{"compound": "Mn at the Σ11 (113)[1-10] symmetric tilt grain boundary in fcc Ir", "system": "substituting for Ir, 2.72 solute atoms per nm²", "method": "DFT-r2SCAN", "minimum Mn–Ir separation [Å]": 2.53, "q_Bader(Mn solute) [e]": 1.00, "solute-induced expansion normal to the boundary (relative to the clean boundary) [Å]": -0.02, "Mn dopant magnetic moment [μ_B]": 3.43}